Simulation summary

hydroxylated (101) surface of α-cristobalite SiO2, 4.9 OH nm⁻², all single silanols, reaction O-HfCl3* + iPrOH → O-HfCl2(OiPr)* + HCl (co-reactant's ligand exchange; following O-H* + HfCl4 → O-HfCl3* + HCl; the grafted Hf is bonded to one O and one OH of the surface), 1.63 nm² cell by rev-vdW-DF2//r²SCAN+rVV10 (remark: not checked against measurements) → adsorption energy before reaction, E(adsorbed) − E(separated) -1.12 eV, E_rxn (separated products vs. separated reactants) -0.01 eV, E(separated products, best site found) − E(separated reactants) -0.12 eV, ΔE_rxn from the separated reactants to the adsorbed products, prior to desorption -0.33 eV, product desorption energy 0.32 eV
hydroxylated In2O3 (bixbyite) (111), 3.4 bridging OH/nm^2, reaction O-Sn(NMe2)3* + H2O → O-Sn(NMe2)2(OH)* + HNMe2 (co-reactant's ligand exchange; following O-H* + Sn(NMe2)4 → O-Sn(NMe2)3* + HNMe2; the grafted Sn is bonded to one O of the surface), 1.78 nm² cell by RPBE//r²SCAN+rVV10 (remark: not checked against measurements) → adsorption energy before reaction, E(adsorbed) − E(separated) -0.31 eV, E_rxn (separated products vs. separated reactants) -0.82 eV, ΔE_rxn from the separated reactants to the adsorbed products, prior to desorption -0.88 eV, product desorption energy 0.06 eV
fluorinated α-Al2O3(0001), with 5.1 terminal F and 5.1 bridging F per nm², etch step *AlF2 + HF(g) → *AlF2-F + H (on 1 O) (HF splitting its H-F bond), 1.37 nm² cell by RPBE//r²SCAN+rVV10 (remark: not checked against measurements) → E_ads = E(surface + reactant) − E(surface) − E(reactant) -0.25 eV
β-Si3N4(0001) with a mixed termination of 6.0 NH and 6.0 F per nm², etch step (*N)2(*NH)SiF + H2O(g) → (*N)2SiF(OH)···*NH2 (H2O adding across the Si-N back bond (to *NH)), 1.50 nm² cell by r²SCAN+rVV10 (remark: not checked against measurements) → E_ads = E(surface + reactant) − E(surface) − E(reactant) -0.45 eV, ΔE (separated reactants → product) 0.54 eV
Cl-terminated Si(100)-(2×1), one Cl per dimer atom, etch step (*Si)SiCl3 + Cl(g) → *Si• + SiCl4(g) (Cl• breaking the last Si-Si back bond; once the site has reacted with 2 Cl2), 1.18 nm² cell by HSE06-D3(BJ)//r²SCAN+rVV10 with a ωB97M-V cluster correction (remark: not checked against measurements; includes the strain of a crowded layer; without the halogen atom's spin-orbit coupling) → E_ads of the reactant prior to reaction (more negative = stronger binding) -0.22 eV
Ge(100)-(2×1):H with one H per dimer atom, etch step (*Ge)2GeF2 + HF(g) → (*Ge)GeF3 + *GeH (HF breaking the Ge-Ge back bond; once the site has reacted with 1 HF), 1.28 nm² cell by rev-vdW-DF2//r²SCAN+rVV10 (remark: not checked against measurements) → E_ads = E(surface + reactant) − E(surface) − E(reactant) -0.44 eV, ΔE (separated reactants → product) 0.00 eV
H-covered diamond(001)-2×1, reaction CH3(g) + H* → CH4(g) (abstraction by a radical) at a surface C atom, 1.01 nm² cell by HSE06-D3(BJ)//r²SCAN+rVV10 (remark: not checked against measurements) → adsorption energy before reaction, E(adsorbed) − E(separated) -0.13 eV, E_rxn (separated products vs. separated reactants) -0.11 eV, ΔE_rxn from the separated reactants to the adsorbed products, prior to desorption -0.26 eV, product desorption energy 0.15 eV
OH-terminated amorphous HfO2 (6.7 OH/nm²), reaction O-Hf(NMe2)3* + H2O → O-Hf(NMe2)2(OH)* + HNMe2 (co-reactant's ligand exchange; following O-H* + Hf(NMe2)4 → O-Hf(NMe2)3* + HNMe2; the grafted Hf is bonded to one O and one OH of the surface), 1.19 nm² cell by rev-vdW-DF2//r²SCAN+rVV10 (remark: not checked against measurements; one patch of a glass that a learned potential made) → adsorption energy before reaction, E(adsorbed) − E(separated) -0.73 eV, E_rxn (separated products vs. separated reactants) -0.84 eV, ΔE_rxn from the separated reactants to the adsorbed products, prior to desorption -1.28 eV, product desorption energy 0.44 eV
H-covered Si(001)-2×1, reaction Si3H8(g) + H* → Si2H5* + SiH4(g) (exchange with a surface group; the molecule's Si atom gives one of its own H atoms to the leaving group, and takes the surface's) at a surface Ge atom next to Ge, 2.36 nm² cell by r²SCAN+rVV10 (remark: not checked against measurements) → adsorption energy before reaction, E(adsorbed) − E(separated) -0.43 eV, E_rxn (separated products vs. separated reactants) -0.50 eV, ΔE_rxn from the separated reactants to the adsorbed products, prior to desorption -0.71 eV, product desorption energy 0.21 eV
Cl-terminated Si(001)-(2×1) with one subsurface C atom directly below the reaction site, reaction H(g) + Cl* → HCl(g) (abstraction by a radical) at a surface Si atom, 2.36 nm² cell by RPBE//r²SCAN+rVV10 (remark: not checked against measurements) → adsorption energy before reaction, E(adsorbed) − E(separated) 0.07 eV, E_rxn (separated products vs. separated reactants) -0.82 eV, ΔE_rxn from the separated reactants to the adsorbed products, prior to desorption -0.74 eV, product desorption energy -0.08 eV
unpassivated Rh(111) surface, reaction SiMe3(NMe2) → SiMe3* + NMe2* (dissociative adsorption), 0.99 nm² cell by RPBE//r²SCAN+rVV10 (remark: not checked against measurements; its electronic state is in doubt; r2SCAN+rVV10's magnetism here may be an artefact) → adsorption energy before reaction, E(adsorbed) − E(separated) 0.63 eV, reaction energy ΔE, separated reactants → product 0.46 eV
hydrogen-passivated (2×1) reconstruction of the silicon (001) surface, outside the reaction site, reaction Ge2H6(g) → GeH3* + GeH3* (dissociative adsorption; GeH3 goes to the Ga atom and GeH3 to the Si atom) at the two atoms of one dimer (bare Si and bare Ga), 2.36 nm² cell by RPBE//r²SCAN+rVV10 (remark: not checked against measurements) → adsorption energy before reaction, E(adsorbed) − E(separated) 0.21 eV, reaction energy ΔE, separated reactants → product -0.46 eV
pristine β-Mo2N(001), etch step HCl(g) → Cl (on 1 Mo) + H (on 1 N) (HCl splitting its H-Cl bond, starting over Mo and N), 1.44 nm² cell by r²SCAN+rVV10 (remark: not checked against measurements; r2SCAN+rVV10's magnetism here may be an artefact; the surface is metastable, as it has a lower form) → E_ads of the reactant prior to reaction (more negative = stronger binding) -0.48 eV, ΔE_rxn (separated reactants → product) -1.21 eV
hydroxylated β-Ga2O3(010) surface (5.8 terminal OH nm⁻², 5.8 bridging OH nm⁻²), reaction OH* + MeSO3H → O3SMe* + H2O (surface group's replacement), 1.37 nm² cell by HSE06-D3(BJ)//r²SCAN+rVV10 (remark: not checked against measurements) → adsorption energy before reaction, E(adsorbed) − E(separated) -1.07 eV, E_rxn (separated products vs. separated reactants) -1.02 eV, ΔE_rxn from the separated reactants to the adsorbed products, prior to desorption -1.69 eV, product desorption energy 0.67 eV
(-111) face of β-ZrF4, ligand transfer F* + Si(CH3)4 → CH3* + SiF(CH3)3, which hands CH3 to a top Zr atom (originally bonded to 6 F), 1.80 nm² cell by r²SCAN+rVV10 (remark: not checked against measurements) → E_ads of the reactant prior to reaction (more negative = stronger binding) -0.50 eV, reaction energy at infinite separation of both reactants and products 0.80 eV, ΔE_rxn (separated reactants → adsorbed products, before desorption) -0.05 eV, E_des of the gaseous product 0.86 eV